Within DFT (r2SCAN), an O atom (bonded to 1 In, 2 Ga and 1 Zn; 3.46 Å from the defect) at interstitial H (charge +1; as a hydroxyl; nearest metals Ga at 2.6 Å, In at 2.6 Å, Zn at 2.6 Å, Zn at 2.9 Å and Ga at 3.2 Å) in non-crystalline InGaZnO4 (remark: not checked against measurements; a learned potential made the glass; includes a lasting rearrangement of the glass; without the cell's charged background, about 0.2 eV higher per unit of positive charge; with the core hole its sign may differ) is found to have an O 1s XPS binding energy shift (initial-state approximation) referenced to the mean of all O sites in the defect-free film of -0.49 eV and an initial-state O 1s core-level shift (CLS) from the same atom's binding energy in the pristine structure of -0.23 eV.